Simulation summary

Compound, Symmetry, Theory, Result
Ca2TiReO6, P2_1/m, r2SCAN+U shifted to the HSE06 gap, refractive index for 589 nm light polarised at an angle of 6° to the a-axis 3.00; refractive index at 589 nm approximately along c* 3.12; index of refraction for b-polarized light (589 nm) 3.30
BaSr2CrF8, P-1, r2SCAN+U shifted to the HSE06 gap, refractive index n for 589 nm light polarised at 42° to the c axis 1.49; refractive index for 589 nm light polarised at an angle of 49° to the a-axis 1.49; refractive index for 589 nm light polarised at an angle of 42° to the a-axis 1.50